formula & functional & remark & work of separation [J/m²] \\
\hline
Pnnm CuSe2(010) on Pnma Rb2ZnCl4(010) & r2SCAN+rVV10 & this method failed a lab check: work of separation & 0.27 \\